Simulation summary

compound & symmetry & system & method & remark & work function φ [eV] \\
\hline
BiInSb₂Te₆ & - & As_{Te} center (next to 1 In and 2 Sb) in a sheet, 1/12 substitution & HSE06 & doubtful & 5.3 \\
intermetallic WAg & Cmme, no. 67 & (1 0 0) facet, 6.3 Å thick layer & r2SCAN & - & 4.1 \\
intermetallic TiNb₂V & F-43m, no. 216 & (1 1 0) facet, 4.5 Å thick layer & PBEsol & - & 4.4 \\
intermetallic RhNi₃ & - & (100) film, t_film ≈ 8 Å, surface ∥ parent {0001}_hex, Pd replacing the outermost Ni & r2SCAN & - & 5.2 \\
hafnium tantalum germanide (Hf₂TaGe₆) & C222, no. 21 & (0 0 1) facet, 13.8 Å thick layer & HSE06 & - & 3.8 \\
intermetallic Rh₃In₄ & R-3m, no. 166 & (0001) facet, 21.7 Å thick layer & vdW-DF-cx & - & 4.4 \\
intermetallic ZrAu₂ & I4/mmm, no. 139 & (1 0 0) facet, 8.9 Å thick layer & HISS & - & 4.1 \\
intermetallic PdAg₄Sn & C2/m, no. 12 & (0 1 0) facet, 8.5 Å thick layer & mBEEF & - & 4.5 \\
Ag3Cu2 & P4/nmm & (101) surface, 8.4 Å film & HSE12 & doubtful & 4.1 \\
vanadium niobium oxide (VNbO₄) & P2/c, no. 13 & (0 0 1) facet, 5.0 Å thick layer & PBEsol & - & 4.5 \\
intermetallic HfPdCu & - & (110) film, about 7 Å thick, with zinc in place of the outermost copper & r2SCAN & - & 4.5 \\
CrMn2Ni & P4/mmm & (110) surface, 6.1 Å film & PBEsol & doubtful & 4.9 \\
barium manganese germanide (BaMn₂Ge₂) & I4/mmm, no. 139 & (1 0 1) facet, 3.8 Å thick layer & PBEsol & - & 4.3 \\
intermetallic Hf₂IrPd & - & (001) film, roughly 9 angstroms thick, using the ordered phase's crystallographic axes, outermost iridium atoms replaced by cobalt & HISS & - & 3.9 \\
Pt2GeSn & Pmmn & (100) surface, 7.9 Å film & MS-B86bl & - & 4.6 \\
BaAsF & Cmcm, no. 63 & (0 0 1) facet, 10.7 Å thick layer & PBEsol & doubtful & 2.9 \\
Ti5Mo & P-1 & (110) surface, 7.9 Å film & LDA & - & 3.5 \\
Rh5InAl4 & P4/mmm & (101) surface, 8.7 Å film & optB86b-vdW & - & 4.1 \\
Mg4PdAu2 & - & (0001) film, about 15 Å thick (on the ordered crystal's own axes), with Al for the outermost Mg & rev-vdW-DF2 & - & 4.5 \\
intermetallic Nb₂MoGa₂ & P4/mbm, no. 127 & (1 0 1) facet, 7.8 Å thick layer & HSE06 & - & 4.0 \\
intermetallic TaIr₂ & - & (010) film, about 12 Å thick, with cobalt in place of the outermost iridium & r2SCAN & doubtful & 4.3 \\
Y6C2PS3 & C2/m & (010) surface, 11.3 Å film & TM & - & 2.4 \\
magnesium vanadium oxide (Mg₂V₃O₈) & C2/m, no. 12 & (1 0 0) facet, 4.9 Å thick layer & PBEsol & - & 2.5 \\
intermetallic IrRh & Pmmn, no. 59 & (1 1 0) facet, 11.0 Å thick layer & HSE06 & - & 5.3 \\